Calculated properties

Within r2SCAN + Kubo-Greenwood on PBEsol geometries, randomly distributed Zr_Al substitutional defects in aluminium (Fm-3m, #225) (5.8 per 100 lattice sites, atoms at rest, averaged over directions) is found to have a residual resistivity of 35.3 μΩ cm and a residual resistivity per defect concentration of 6.1 μΩ cm per % of sites. Within LAK on r2SCAN geometries, a Zn atom (bonded to 4 O; 2.57 Å from the defect) at interstitial H (charge +1; as a hydroxyl; nearest metals Zn at 2.4 Å, Zn at 2.6 Å, Zn at 2.6 Å, Zn at 2.8 Å and Zn at 2.9 Å) in amorphous ternary oxide containing indium and zinc in a mole ratio of 1 to 5 (remark: such values missed their lab check; a learned potential made the glass; includes a lasting rearrangement of the glass) is found to have a quadrupole coupling C_Q of ⁶⁷Zn of -8.7 MHz. Pb segregated at the Σ3 (111)[1-10] symmetric tilt grain boundary in fcc Cu (substituting for Cu 2.1 Å from the boundary plane, one solute atom per 0.66 nm²) was studied in r²SCAN (remark: this method missed its lab check), where its segregation energy from a substitutional site in bulk Cu (negative if bound) equals 0.05 eV. Within r2SCAN+rVV10, P42/nmc tetragonal HfO$_{2}$, Eu on 18.8% of cation sites, compensating O vacancies on 4.69% of O sites (stress-free, one quasi-random Hf26Eu6O61 cell) (remark: the tetragonal cell is distorted, and is tetragonal only on average; the atoms moved further after the cell was relaxed, which leaves some stress; nearer to cubic than to tetragonal) is found to have a density of 9.961 g/cm³ and an effective polar phonon frequency of 264 cm-1. Within RPBE on r2SCAN geometries, Hf in solid solution in RuTi (Pm-3m, #221) (rich limits set by the pure elements or spontaneous vacancies, ignoring other compounds) (remark: the same calculation in r2SCAN missed its lab check; may not be converged with the cell's size; this route is in doubt) is found to have an equilibrium activation energy of diffusion by Ru vacancies, from its most stable site (Ru-rich) of 9.82 eV and an equilibrium activation energy of diffusion by Ru vacancies, from its most stable site (Ti-rich) of 5.38 eV. The band of the C-H stretch of CH bonded to three C (16 modes per cell) on diamond(100)-(2×1), with one H on each dimer atom (1.0 nm² cell) was studied in r2SCAN+rVV10, where its mean length of the stretching bonds equals 1.097 Å and its Cartesian force constant between the bond's two atoms (along the bond) equals 28.9 eV/Å². A Ga atom (neighbours O at 1.82, 1.83, 1.85 and 1.88 Å; nearest metal Zn at 2.76 Å; 3.68 Å from the defect) at interstitial H (charge +1; as a hydroxyl; nearest metals Ga at 2.4 Å, Ga at 2.4 Å, Zn at 2.4 Å, Ga at 2.8 Å and Zn at 3.1 Å) in amorphous In-Ga-Zn oxide (In:Ga:Zn = 1:4:1) was studied in HSE06 on r2SCAN geometries (remark: such values missed their lab check; a learned potential made the glass), where its quadrupole coupling C_Q of ⁷¹Ga equals 13.7 MHz and its field-gradient asymmetry η equals 0.82. An O atom (neighbours Ga at 1.81 Å (which has 4 O), In at 2.05 Å (6 O), In at 2.08 Å (6 O); 3.52 Å from the defect) at an O vacancy (charge +2; the missing O was bonded to 2 In and 1 Ga; nearest metals Ga at 1.9 Å, In at 2.5 Å, In at 2.8 Å, In at 3.2 Å and In at 3.6 Å) in amorphous In-Ga oxide (In:Ga = 2:1) (1 eV broadening, energy scale calibrated to ZnO's measured peak) was studied in LAK with a full core hole on r2SCAN geometries (remark: such values missed their lab check; a learned potential made the glass; includes a lasting rearrangement of the glass), where its onset of the O K-edge absorption (where the cross-section reaches 0.25 Mb) equals 532.47 eV, its centroid of the O K-edge absorption (over 528 to 548 eV) equals 538.96 eV, its peak energy of the O K-edge absorption (1st of 2 peaks) equals 534.0 eV and its peak energy of the O K-edge absorption (2nd of 2 peaks) equals 537.6 eV.